DFT results

Within GGA-PBEsol, PbSi<sub>3</sub>C<sub>3</sub>Sn (No. 6) (using the GeSi<sub>3</sub>C<sub>3</sub>Sn cell parameters) is found to have an electronic density of states near the Fermi level (within about 0.2 eV) of 0.209 states/eV per atom. ZnTi5 (P-6m2) (on the lattice of MgTi5) was studied in r²SCAN, where its phonon resistivity ρ<sub>ph</sub> perpendicular to c at T = 300 K equals 46.99 μΩ-cm, its e-ph resistivity at 300 K (I ∥ c) equals 228.3 μΩ-cm, its electron-phonon interaction constant lambda equals 0.436 and its mean free path of electrons at 300 K equals 3.147 nm. Nb<sub>2</sub>O<sub>5</sub> (No. 12) (uniaxial strain ε = -0.8% along [100]) was studied in DD-r²SCANH, where its computed band gap equals 5.08 eV. Experiment gives unstrained Nb2O5 (phase not stated) a band gap of 3.4 eV (approximate). CsY2TlS4 (P-6m2) was studied in B3PW91, where its volume equals 27.8 Å³ per atom.